[transition-state theory on r2SCAN+rVV10] clean TiN (100) facet, reaction [C4H4N]* + MoO2Cl2 → Cl* + [C4H4N]MoO2Cl* at a full inhibitor layer of pyrrole (bound by pyrrole → C4H4N* + ½ H2; 3.9 per nm²), 1.78 nm² cell, gas at 10 Pa (remark: not checked against measurements; its electronic state is in doubt; other bonds change too; the product can fall back, so it assumes a further step that takes 1 s; with estimated vibrations): log10 of the net rate per site in s⁻¹, ignoring competing reactions (250 °C) = -4.6, log10 of the net rate per site in s⁻¹, ignoring competing reactions (400 °C) = -3.6, log10 of the net rate per site in s⁻¹, ignoring competing reactions (550 °C) = -3.7
[DFT-r2SCAN] amorphous Ga-Zn oxide (Ga:Zn = 5:1), O atom (bonded to 3 Ga; 2.40 Å from the defect) at an O vacancy (charge +2; the missing O was bonded to 3 Ga and 1 Zn; nearest metals Ga at 1.9 Å, Zn at 2.4 Å, Ga at 2.4 Å, Ga at 2.5 Å and Ga at 3.2 Å) (remark: such values missed their lab check; a learned potential made the glass): quadrupole coupling C_Q of ¹⁷O = 6.54 MHz, field-gradient asymmetry η = 0.19
[LAK on r2SCAN geometries] a-In–Ga–Zn–O with cation ratio In:Ga:Zn = 1:2:1, Ga atom (bonded to 4 O; 2.55 Å from the defect) (the higher in coupling of 2 such) at interstitial H (charge +1; as a hydroxyl; nearest metals Ga at 2.5 Å, Ga at 2.5 Å, In at 2.6 Å, Ga at 2.9 Å and Ga at 3.3 Å) (remark: such values missed their lab check; a learned potential made the glass): quadrupole coupling C_Q of ⁷¹Ga = 21.9 MHz
[B3LYP-D4/C-PCM] first intermediate in the aqueous cleavage of the Ge-O bond of Ge(OH)3-OGeH3 (a cluster model of GeO2) by HF with H3O⁺, 3 further explicit waters, etchant at 1 mol/L, its parts already together, associative path; at this point: adduct: Ge-O distance (bond to the leaving group) = 1.782 Å, Ge-F distance (new bond) = 1.860 Å, angle between the new bond and the bond to the leaving group = 93 degrees
[transition-state theory on rev-vdW-DF2//r2SCAN+rVV10] model SiOCH: methylated a-SiO2, 2.8 Si-CH3 nm⁻², 1.4 OH nm⁻², reaction O-H* + Ru(chd)(CO)3 → O-Ru(CO)3(chd·H)* (Ru(chd)(CO)3 = tricarbonyl(1,3-cyclohexadiene)ruthenium), 1.45 nm² cell, gas at 10 Pa (remark: this method missed its lab check on sticking probabilities; one patch of a glass that a learned potential made; the product can fall back, so it assumes a further step that takes 1 s; the slab may have a lower form): log10 of the net rate per site in s⁻¹, ignoring competing reactions (150 °C) = -13.4, log10 of the net rate per site in s⁻¹, ignoring competing reactions (250 °C) = -13.8, log10 of the net rate per site in s⁻¹, ignoring competing reactions (350 °C) = -14.1, log10 of the net rate per site in s⁻¹, ignoring competing reactions (450 °C) = -14.3
[HSE06 on r2SCAN geometries] low-density non-crystalline InGaZnO4 (mass density 5.53 g/cm³), O atom (bonded to 2 In and 1 Zn; 2.78 Å from the defect) at interstitial H (charge -1; as H on metal; nearest metals In at 2.0 Å, In at 2.0 Å, Zn at 2.4 Å, Zn at 2.9 Å and In at 3.1 Å) (remark: such values missed their lab check; a learned potential made the glass; usually not the lowest form at this charge): quadrupole coupling C_Q of ¹⁷O = 5.81 MHz
[RPBE//rev-vdW-DF2] RhCl(CO)2 adsorbed on the Rh(111) surface precovered with 6.0 × 10^14 CH3/cm², 1.01 nm² cell (remark: the same calculation in rev-vdW-DF2 missed its lab check on clean surfaces; the search may have missed a lower arrangement of the layer): adsorption energy (negative if bound) = -0.99 eV, change in adsorption energy from the clean surface (positive if weaker) = 0.93 eV
[DFT (LDA)] cadmium-doped zinc blende ZnO, 8.33 at.% on the cation sublattice, stress-free, one quasi-random Zn44Cd4O48 cell (remark: not checked against measurements): energy relative to the wurtzite phase = 13.1 meV per formula unit